With r2SCAN+rVV10, we obtain for wurtzite-type ZnO containing Sc at 8.33% of cation sites and charge-balancing cation vacancies at 4.17% of cation sites (stress-free, one quasi-random Zn42Sc4O48 cell, single domain) (remark: this method missed its lab check) a piezoelectric coefficient d31 of -9.8 pm/V and a piezoelectric coefficient d15 of -11.3 pm/V.